With DD-PBE0 on HSE06 geometries, we obtain for a vacancy of Zn in InGaZnO4 (P2/m) (Ga and Zn ordered in rows, charge +1, spin 1/2, about C1 symmetry, nucleus: In with 6 O at 2.09 to 2.37 Å, 2.37 Å from the atom with the most spin) (remark: the state is in doubt; the isotropic part lacks core polarization) an indium-115 isotropic HFC constant of -54.2 MHz and an anisotropic ¹¹⁵In hyperfine interaction constant b (A∥ = a + 2b) of 7.07 MHz.

With HSE06, we obtain for Zn on In's site in bixbyite In2O3 (Ia-3) (charge 0, spin 1/2, on the In site with 6 O at a mean 2.19 Å, about C2 symmetry, nucleus: In with 6 O at 2.12 to 2.24 Å, 4.93 Å from the atom with the most spin, mean of 2 alike) (remark: a lower, rearranged state exists; the isotropic part lacks core polarization) an indium-115 isotropic HFC constant of -15.8 MHz and an anisotropic ¹¹⁵In hyperfine interaction constant b (A∥ = a + 2b) of 0.55 MHz.